Simulation summary

Crystal; Case; Functional; Remark; Result
F at the (10-11)[1-210] symmetric tilt boundary in hexagonal close-packed Ru; dopant on Ru site, 2.53 dopant atoms/nm²; r2SCAN + Landauer transport; this method missed its lab check on pure metals' clean boundaries; "segregation-induced change in GB specific resistance 0.362 fΩ m²; specific resistance 0.646 fΩ m²; average reflection probability R 51.2 %; ballistic Landauer conductance per unit area 0.7929 ×10¹⁵ S/m²"
interstitial C impurity at a Σ17 asymmetric high-angle grain boundary in bcc Mo (61.9°, (1 -5 5)/(-7 -1 1)); position 20 in the MLIP stability order of 64 sites (most stable = 1), coverage of 0.71 solute atoms per nm²; LAK + Landauer transport; the same calculation in r2SCAN missed its lab check on pure metals' clean boundaries; "segregation-induced change in GB specific resistance 0.022 fΩ m²; specific resistance 1.05 fΩ m²; mean electron reflection probability for incidence from the (1 -5 5) grain 53.6 %; mean electron reflection probability for incidence from the (-7 -1 1) grain 56.3 %; ballistic Landauer conductance per unit area 0.5247 ×10¹⁵ S/m²"